| Crystal | Symmetry | System | Theory | Formation energy [eV/atom] |
|---|---|---|---|---|
| BaFe$_{2}$O$_{4}$ (barium monoferrite) | No. 182 | - | r²SCAN+U | -2.14 |
| K3FeTe2O9 | P-1 | - | DFT-r2SCAN | -1.51 |
| Pd$_{2}$AlSi | No. 4 | - | DFT-r2SCAN | -0.66 |
| Ba$_{3}$FeRu$_{2}$O$_{9}$ | No. 194 | - | DFT-r2SCAN | -2.16 |
| Tl$_{4}$CdTe$_{3}$ | No. 72 | - | r²SCAN+rVV10 | -0.35 |
| Sr$_{8}$Fe$_{2}$Sb$_{2}$O$_{7}$ | No. 166 | - | DFT-r2SCAN | -2.20 |
| Ca$_{4}$La$_{3}$Au$_{3}$ | No. 186 | - | DFT-r2SCAN | -0.54 |
| Ag$_{2}$MnTeO$_{6}$ | No. 163 | - | DFT-r2SCAN | -1.11 |
| NaGaH$_{3}$ | No. 12 | - | DFT-HSE06 | -0.15 |
| LaAuS$_{2}$ | No. 166 | - | DFT-r2SCAN | -1.52 |
| Y7Fe16Co6 | Fm-3m | - | DFT-r2SCAN | -0.04 |
| Au$_{2}$TeSe | No. 8 | - | r²SCAN+D4 | -0.10 |
| HgCdS2 | P3m1 | - | DFT-r2SCAN | -0.51 |
| EuRu$_{2}$Ge$_{2}$ | No. 70 | - | DFT-r2SCAN | -0.57 |
| KAg$_{4}$F$_{3}$ | No. 164 | - | DFT-r2SCAN | -1.31 |
| BaAgMnV$_{2}$O$_{8}$ | No. 8 | - | r²SCAN+U | -2.29 |
| Sr8NiSn | I4/mmm | no spin | DFT-r2SCAN | -0.01 |
| Rb$_{2}$W$_{2}$NCl$_{5}$ | No. 123 | - | r²SCAN+U+rVV10 | -1.03 |
| Hf$_{2}$PdCu | No. 38 | - | DFT-PBE | -0.38 |
| Tl2NiCoCl6 | P4/mmm | - | r²SCAN+U | -1.08 |
| BeNi$_{2}$F$_{9}$ | No. 1 | - | r²SCAN+U | -2.05 |
| K$_{2}$HfCd$_{3}$As$_{4}$ | No. 21 | - | r²SCAN+rVV10 | -0.60 |
| Lu$_{3}$Zn$_{4}$ | No. 139 | - | DFT-r2SCAN | -0.31 |
| CuMnF$_{6}$ | No. 139 | - | DFT-r2SCAN | -2.32 |